Simulation summary

- vacancy-compensated Al-doped Pca2₁ ZrO2, Al on 6.25% of cation sites and vacancies on 1.56% of O sites, epitaxially strained to the (001) plane of the polar phase at -3% biaxial strain, in its own lowest-energy orientation, single Zr30Al2O63 SQS: r2SCAN+rVV10 (remark: not checked against measurements) relative energy with respect to the ferroelectric Pca2_1 film -54.1 meV per formula unit
- the gas-phase reaction CH3CHCCCH2 → CH2CCCH + CH3: a collision-limit estimate on ωB97M-V//PBE0-D3(BJ) with Lindemann falloff (remark: not checked against measurements) log10 of the upper limit to the rate constant in s⁻¹ at 300 °C in 100 Pa of N2 -13.3
- surface-fluorinated α-Al2O3(0001), 10.2 F nm⁻², reaction Al(CH3)2* + F* → Al vacancy + AlF(CH3)2(g) at a top Al atom (originally bonded to 3 F and 3 O), 1.37 nm² supercell with the surface rebuilt: rev-vdW-DF2//r2SCAN+rVV10 (remark: not checked against measurements; a state may be metastable; the starting site has a lower form; the surface has many rebuilt forms, and lower ones may exist) desorption energy of the volatile etch product 2.81 eV
- the reaction SiClOH* → SiOH* + Cl* on Si-terminated Mo3Si(110): r2SCAN+rVV10//rev-vdW-DF2 (remark: not checked against measurements) reaction energy with each species adsorbed separately 0.09 eV
- amorphous In-Ga-Zn oxide (In:Ga:Zn = 10:1:1), In atom (bonded to 6 O; 3.31 Å from the defect) at an O vacancy holding one H (charge +1; as H on metal; the missing O was bonded to 3 In; nearest metals In at 1.9 Å, In at 2.2 Å, In at 2.8 Å, In at 3.3 Å and In at 3.6 Å): r²SCAN (remark: such values missed their lab check, which had only other elements; a learned potential made the glass) ¹¹⁵In quadrupolar coupling constant C_Q 180 MHz, EFG tensor asymmetry 0.61
- gas-phase dissociative electron attachment e⁻ + SeHPh → SeH + Ph⁻: CCSD(T)//ωB97X-D3(BJ) (remark: not checked against measurements) thermochemical threshold at 0 K 2.06 eV
- the aqueous conversion of [Cu(OH)(H2O)5]⁺ (octahedral, doublet) to [Cu(OH)(H2O)3]⁺ (square planar, doublet), balanced by liquid water: ωB97M-V/SMD//B3LYP-D4 with no outer waters (remark: not checked against measurements) ΔG°(25 °C) 13.3 kJ/mol
- HfO2 (hafnium(IV) oxide) [P21/c], baddeleyite form with β = 100° and a < b < c, compressive strain applied along [010], remaining strain components free to relax: r²SCAN Young's modulus E in the linear elastic regime 276 GPa
- gaseous HfCl3(NHMe)⁻, doublet, anion of: trichloro(methylamido)hafnium: ωB97X-D3(BJ) charge on the Hf atom from Hirshfeld population analysis (HPA) 0.36 e, minimum Hirshfeld atomic charge q(Cl) -0.37 e, most positive stockholder (Hirshfeld) charge of any Cl atom -0.33 e, Hirshfeld charge on the methylamido ligand -0.31 e, Hf Hirshfeld spin population 0.87, Hirshfeld atomic spin population of each Cl 0.03
- monoclinic zirconium(IV) oxide, vacancy–nitrogen defect pair (VO–NO), charge 0, spin 1/2, on the O site with 4 Zr at a mean 2.21 Å and the O site with 3 Zr at a mean 2.09 Å, about C1 symmetry, nucleus: Zr with 5 O at 2.06 to 2.29 Å and 1 N at 2.09 Å, 3.48 Å from the atom with the most spin: HSE (remark: hardly checked against measurements for such a metal; much of the isotropic part may be the PAW potential's error; the isotropic part is numerically unsure by about 3 MHz; the orbital term is left out, and may be large; the isotropic part lacks core polarization) ⁹¹Zr Fermi contact term A_iso -12.7 MHz
- Ru [P63/mmc], under a constant hydrostatic tension of 2 GPa, in tension along [2-1-10], other stresses relaxed, stress and strain counted from the hydrostatic state: GGA-PBEsol (remark: not checked against measurements) ideal strength in tension (first peak of the true stress vs. strain curve) 31.4 GPa, engineering strain corresponding to the ideal tensile strength 12.5 %
- bare TiN(100) surface, reaction GaMe3 → GaMe2* + Me* (GaMe3 = trimethylgallium), supercell area of 1.16 nm²: r2SCAN+rVV10 (remark: this method missed its lab check on barriers; the saddle may be that of another motion) activation barrier from the adsorbed state 1.38 eV, ΔE_TS (vs. separated reactants) -0.20 eV
- gas-phase dissociative electron attachment e⁻ + MoCpCl(CO)3 → MoCp(CO)3⁻ + Cl: PBE0-D3(BJ)//ωB97X-D3(BJ) (remark: not checked against measurements) thermochemical threshold at 0 K 0.58 eV
- α-cristobalite SiO2(101) with 4.9 Q3 silanols per nm² before adsorption, after taking up 1.2 HF per nm², reaction HF(g) → HF(surface, split or whole), cell area 1.63 nm²: RPBE//r2SCAN+rVV10 (remark: not checked against measurements) mean ΔE_rxn from zero up to this coverage -0.80 eV, average reaction energy from 0.6 per nm² to this coverage -0.80 eV
- a 5-atom Ti cluster on Cu(100), lowest form found, unreacted with the surface: GGA-PBEsol (remark: the same calculation in r2SCAN+rVV10 missed its lab check) energy gain per atom on clustering of isolated adatoms (positive if clustering is favourable) 0.81 eV, ΔE for detaching one adatom to infinite separation on the surface 0.87 eV, formation energy per atom relative to the bulk metal 0.88 eV, energy released per atom on forming the adsorbed cluster from free gas-phase atoms (positive if exothermic) 4.95 eV, dissociation energy into adsorbed 3-atom and 2-atom clusters 1.11 eV
- clean W(110), reaction [I]* + Hf(NMe2)4 → NMe2* + [I]Hf(NMe2)3 (Hf(NMe2)4 = tetrakis(dimethylamido)hafnium) at a full inhibitor layer of iodoethane (bound by EtI → C2H4* + I* + ½ H2; 2.7 per nm²), less one molecule per cell,, 10 Pa gas pressure, 1.48 nm² cell: transition-state theory on optB88-vdW//r2SCAN+rVV10 (remark: not checked against measurements; from a constrained structure, not a true saddle; the reference layer relaxed to a lower form; with estimated vibrations) log₁₀ of the net reaction rate per surface site (s⁻¹) at 150 °C, side reactions ignored -4.8, log₁₀ of the net reaction rate per surface site (s⁻¹) at 250 °C, side reactions ignored -5.2, log₁₀ of the net reaction rate per surface site (s⁻¹) at 350 °C, side reactions ignored -5.4